r2SCAN+D3(BJ)-ATM run on CaYO2Cl(010) surface [C2/m], 5.9 Å thin film finished: ionization energy = 5.21 eV
PET-OMat-S (machine-learned potential) run on ordered Hf0.75Zr0.25TiGe [Amm2] finished: volume = 17.8 Å³ per atom
HSE12s+SOC run on Lu2ZrO5, slab model of the (001) surface, around 11 Å in thickness, indices relative to the ordered structure's axes, outermost Lu exchanged for Sc finished: electron affinity = 1.26 eV
rev-vdW-DF2 run on Ca5MgZn2 [Fmmm], neutral Zn self-interstitial (Zn_{i}), 32-atom cell, chemical potentials of the pure elements (remark: doubtful: it includes the strain energy of another functional's geometry) finished: formation energy = 0.10 eV
r2SCAN+rVV10 run on KCrSeTe(11-20) surface [R3m], 5.9 Å thin film (remark: doubtful: it includes the strain energy of another functional's geometry) finished: surface energy = 0.62 J/m²
r2SCAN+D4 run on SbS [P-3m1], Te atom occupying a Sb lattice site (Te_{Sb}) (site 2 of 3), 1 out of 18 (remark: doubtful: the cells may differ in a second way, such as a distortion that only some of them made, so their differences needn't come from the stated change) finished: substitution energy = 0.79 eV
TASK run on rocksaline MgMoN2, Bi atom occupying a Mg lattice site (Bi_{Mg}), 1 out of 8 finished: calculated widest gap near the Fermi level = 0.752 eV, calculated gap between filled and empty levels = 0.000 eV
mBJ run on ordered Mg0.5Hg0.5SiP2 [I-4] finished: hole mass (harmonic mean over directions) = 0.842 m_e